At the r2SCAN+rVV10 level, In2CuAsTe2(0 0 1) (space group I-4m2) shows an IP of 4.9 eV.